We ran r2SCAN-L on a Ta-on-Sn substitution in Ti3Sn in Pm-3m (1 of 8 replaced) (remark: doubtful: it includes the strain energy of another functional's geometry) and found that its substitution energy is 1.00 eV.
We ran r2SCAN+D3(BJ) on a C-on-N substitution in Sr3IrN3 in P63/m (1 of 12 replaced) and found that its substitution energy is 1.49 eV.